First-principles data

According to r²SCAN, a Sb_Ge center (10-fold site) in ScFe₆Ge₄ (R3̄m, rhombohedral) (1-in-16 replacement) (remark: not the ground state) has an energy of substitution of 0.96 eV. According to r²SCAN, the (001) surface of AgAsS (Pnma) (11.8 Å film) has a work function φ of 4.83 eV. At the GGA-PBEsol level, the (100) surface of CuHg2BS4 (I-4) (10.9 Å film) shows a VBM depth below vacuum of 5.59 eV. At the SCAN level, the Mg₆SSe₅(010) surface (C2/m, monoclinic) (slab thickness = 11.5 Å) shows a VBM depth below vacuum of 5.26 eV. According to HSE, Bi substituting for Ge in Ag2CdGeSe3Te (Cm) (1 in 4) has a theoretical max. energy gap near EF of 0.449 eV and a theoretical E_gap (HOMO-LUMO) of 0.000 eV. According to optB88-vdW, the (10-10) surface of Hf6Sn2Ge (P-62m) (19.6 Å film) has a theoretical VBM–CBM gap of 0.00 eV. At the r2SCAN+rVV10 level, a Si_C center in HgZnC₄N₄Se₄ (I4̄, tetragonal) (1-in-8 replacement) (remark: doubtful: it includes the strain energy of another functional's geometry) shows an energy of substitution of 0.89 eV. According to GGA-PBEsol, a neutral Ga-on-Pd antisite in MnPd2Ga (P4/mmm) (32-atom cell) has an average nearest-neighbor outward relaxation at the defect site of -0.003 Å and a maximum host-atom displacement of 0.104 Å. At the WC level, RhCoAl₂ (Fm3̄m, cubic) shows a theoretical VBM–CBM gap of 0.00 eV. According to LC-ωPBE, MnCrF₅ (C2/c, monoclinic) has a theoretical max. energy gap near EF of 9.464 eV, a theoretical E_gap (HOMO-LUMO) of 9.464 eV and a maximum atom-resolved spin moment of 4.398 Bohr magnetons. At the PET-OMat-S (machine-learned potential) level, YScTe (P4/nmm, tetragonal) shows a lowest q = 0 optical phonon frequency ν_opt (minus sign if imaginary) of 80.20 cm-1. At the GGA-PBEsol level, a neutral F interstitial in Cd5Zn2Se3Te4 (P1) (28-atom cell, from the pure elements) shows an energy of formation of -1.83 eV. At the r2SCAN+SOC level, the HfTi₂Al₂(100) surface (P4/mbm, tetragonal) (slab thickness = 14.7 Å) shows a work function φ of 3.93 eV. According to SevenNet-0 (machine-learned potential), the LaCuO₃(010) surface (Pbcm, orthorhombic) (slab thickness = 12.6 Å) has a surface energy per unit area of 0.82 J/m^2. At the HSE level, KSnBr₃ (Cmcm, orthorhombic) (remark: doubtful: it includes the strain energy of another functional's geometry) shows an enthalpy of formation of -1.29 eV atom⁻¹. According to HSE, the In₂Te₃(0001) surface (R3̄c, rhombohedral) (slab thickness = 6.7 Å) has a theoretical min. direct gap of 0.827 eV. When bulk In2Te3 (F-43m) is measured, the smallest direct gap is 1.14 eV (298 K). At the optB88-vdW level, La6CO5 (C2/m) shows an electronic density of states near the Fermi level (within about 0.4 eV) of 0.379 states/eV per atom. According to HSE, a Co_Rh center in Hf₂Ti₃Rh (R3̄m, rhombohedral) (1-in-4 replacement) has an energy of substitution of 1.94 eV. According to HSE, the (100) surface of FeCo4Ni8 (C2/m) (11.6 Å film) has a work function φ of 4.31 eV. According to HSE, Y₃Co₂Ni (P4/mmm, tetragonal) has an electronic density of states near the Fermi level (within about 0.2 eV) of 0.401 states/eV per atom, a spin polarization P close to the Fermi level of 32.30 % and a maximum atom-resolved spin moment of 1.537 Bohr magnetons. At the r²SCAN level, a neutral Al_Ru center in TiRuNiAl (F4̄3m, cubic) (32 atoms per supercell, pure elements as reference) shows an energy of formation of 1.52 eV. At the HSE level, a Mg_Sb center (5-fold site) in a sheet of InSb₂S₄F (1-in-8 replacement) shows an energy of substitution of -1.38 eV. According to HSE, YAg₅Al₇ (C2, monoclinic) has an electronic density of states near the Fermi level (within about 0.4 eV) of 0.219 states/eV per atom. At the HSE level, CaLaSe2 (P4/mmm) shows a bulk modulus B of 63 GPa.